* coincidence interface of W(110) with N-terminated TiN(111), lattices matched 14:13 by surface cells, in-plane rotation 0.8°, TiN lattice strained to fit by 0.8% and -2.2%: DFT (r2SCAN) (remark: an idealized interface) shortest W-N distance across the interface 2.06 Å, shortest W-Ti distance across the interface 2.92 Å